DFT results

| crystal | functional | remark | longitudinal sound velocity v_l [km s⁻¹] | shear wave speed [km s⁻¹] |
|---|---|---|---|---|
| SiGeTiBOx glass (Si:Ge:Ti:B = 54:22:16:8) | r2SCAN+rVV10 | a learned potential made the glass; the cells have voids | 4.91 | 2.87 |
| amorphous B63Si20Mg17 oxide | r2SCAN+rVV10 | a learned potential made the glass | 5.00 | 2.93 |
| NbWTaOx glass (Nb:W:Ta = 36:36:28) | r2SCAN+rVV10 | a learned potential made the glass; the cells have voids | 3.44 | 1.91 |
| SiBMgAlOx glass (Si:B:Mg:Al = 50:22:18:10) | r2SCAN+rVV10 | a learned potential made the glass | 5.89 | 3.46 |
| amorphous Si87B13 oxynitride with 23% N | r2SCAN+rVV10 | a learned potential made the glass | 6.47 | 3.83 |
| Si-B-O-N glass (cation ratio Si:B = 91:9, N/(N+O) = 0.24) | r2SCAN+rVV10 | a learned potential made the glass | 6.66 | 3.89 |
| amorphous Si65B29Y6 oxynitride with 38% N | r2SCAN+rVV10 | a learned potential made the glass | 7.09 | 4.10 |
| SiBNaAlOx glass (Si:B:Na:Al = 50:22:18:10) | r2SCAN+rVV10 | a learned potential made the glass | 5.04 | 2.96 |
| amorphous Si37B34Y29 oxide | r2SCAN+rVV10 | a learned potential made the glass | 5.29 | 2.96 |
| B-Si-Y-O-N glass (cation ratio B:Si:Y = 58:24:18, N/(N+O) = 0.43) | r2SCAN+rVV10 | a learned potential made the glass | 6.36 | 3.52 |
| BSiOx glass (B:Si = 54:46) | r2SCAN+rVV10 | a learned potential made the glass | 4.48 | 2.61 |
| Si-B-O-N glass (cation ratio Si:B = 80:20, N/(N+O) = 0.53) | r2SCAN+rVV10 | a learned potential made the glass; the cells have voids | 8.09 | 4.74 |